DFT results

Crystal & System & Theory & Remark & Result \\
\hline
pristine tantalum (110) substrate & Ga atom (in CH3Ga; bonded to C, and to 3 Ta of the surface) of reacted GaMe3 (split into CH3Ga (on Ta) and 2 × CH3 (on Ta)), θ = 0.81 nm⁻² & r²SCAN ΔSCF on r²SCAN+rVV10 geometries & not checked against measurements; other products may be lower & work-function-corrected Ga 2p3/2 core-level shift relative to Ga bonded to 3 C in gaseous GaMe3 (adsorbate-free surface Φ added) -2.30 eV; initial-state part of the Ga 2p3/2 shift (relative to Ga bonded to 3 C in gaseous GaMe3, after adding the adsorbate-free surface's work function) 1.34 eV; final-state (screening) part of the Ga 2p3/2 shift (relative to Ga bonded to 3 C in gaseous GaMe3, after adding the adsorbate-free surface's work function) -3.64 eV \\
surface reaction SiH$_4$_ad → SiH$_3$_ad + H_ad on Si-terminated WSi$_2$(112) (tetragonal phase) in the presence of 18.5 coadsorbed W per nm² & supercell area of 1.24 nm² & harmonic transition-state theory on r²SCAN+rVV10//rev-vdW-DF2 & the same calculation in rev-vdW-DF2 missed its lab check on clean surfaces' barriers; an adsorbed state may be short-lived; it may split as it lands; the surface itself rearranges; the layer rearranges into a higher form than its reference, and a lower one may exist; the layer is metastable; only an estimate, as no saddle converged & log10 k$_{fwd}$ (s⁻¹) at 200 °C 9.1; log10 k$_{fwd}$ (s⁻¹) at 300 °C 9.7; log10 k$_{fwd}$ (s⁻¹) at 400 °C 10.2 \\
vapor-phase conversion of Ta(CH$_3$O)$_2$(CH$_3$)$_3$ and Al(CH$_3$)$_3$ into Ta(CH$_3$O)(CH$_3$)$_4$ and Al(CH$_3$O)(CH$_3$)$_2$ by exchange of ligands & - & ωB97X-D3(BJ) & - & internuclear separation of the reacting Ta–O bond in the first reactant 1.89 Å; first-reactant Mayer bond order for the Ta–O bond that undergoes reaction 1.12; Hirshfeld partial charge on the Ta atom of the first reactant 0.74 e; Al–C bond length (reacting bond, second reactant) 1.96 Å; BO_Mayer(Al–C) of the reacting bond in reactant 2 1.05; Hirshfeld charge at the Al center of the second reactant 0.59 e \\
alpha-cristobalite SiO$_2$ (101) surface carrying 4.9 × 10¹⁴ single silanols/cm² & band of the antisymmetric deformation of CH3 bonded to Si (6 modes per cell) at the reacting site before the step O-SiMe3* + Si2Cl6 → O-Si(SiCl3)Cl2* + SiMe3Cl (earlier: SiMe3(NMe2) binds at O-H and loses NMe2 as HNMe2; SiCl3 = trichlorosilyl), 1.6 nm² surface cell & GGA-PBEsol & such values missed their lab check in r2SCAN+rVV10 & intensity-weighted mean harmonic frequency 1388 cm^-1 \\